crystal	symmetry	method	longitudinal speed of sound in a polycrystal [km/s]	transverse speed of sound in a polycrystal [km/s]	elastic Debye temperature [K]	experiment
rhombohedral FeVO3	R3	GGA-PBEsol	6.821	3.218	509.3	-
tetragonal Cr4Ti4CN3	I4mm	GGA-PBEsol	8.957	5.196	790.4	-
monoclinic ordered In0.25Ga0.75N	Cm	PET-OMAD-S (machine-learned potential)	6.549	3.565	511.8	-
cubic SrPb3O4	Pm-3m	DFT-LDA	4.357	2.313	300.7	-
Au7Pt	Fm-3m	PET-OMAD-S (machine-learned potential)	3.261	1.114	147.7	-
cubic ordered Mg0.75Hg0.25Se	Pm-3m	HSE	4.524	2.541	303.1	-
cubic Co4Mg3Si4	I-43m	MACE-MPA-0 (machine-learned potential)	6.303	2.875	392.0	-
Lu2Zr2S7	Fd-3m	SevenNet-l3i5 (machine-learned potential)	4.867	2.332	273.7	-
orthorhombic Co3WMo2V3Ti3	Imm2	GGA-PBEsol	6.299	3.355	471.5	-
triclinic BiBa4Sb3O10	P1	GGA-PBEsol	3.427	1.878	238.9	-
monoclinic ordered CuGaSeTe0.5S0.5	C2	GGA-PBEsol	4.480	2.369	282.1	-
zinc-blende indium antimonide	-	PET-OMAD-S (machine-learned potential)	3.751	2.032	207.2	longitudinal speed of sound = 3.59 km/s (293 K), transverse speed of sound = 1.91 km/s (293 K), Debye temperature = 200 K (calorimetric, limit at 0 K)